First-principles data

Formula	System	Functional	Remark	Nuclear quadrupole coupling constant C_Q of ¹⁷O [MHz]
a-InGaZnO4 cooled at a rate of 3 × 10¹² K/s	O atom (bonded to 1 In, 2 Ga and 1 Zn; to 2 Ga and 1 Zn without the defect; 3.97 Å from the defect) at interstitial H (charge -1; as a hydroxyl; nearest metals Ga at 2.3 Å, Zn at 2.5 Å, Zn at 2.6 Å, In at 3.0 Å and Zn at 3.1 Å)	LAK on r2SCAN geometries	such values missed their lab check; a learned potential made the glass; it may ionize in a larger cell; metals trap two of the electrons, and in HSE06 such forms are almost never as stable as charge +1	-2.78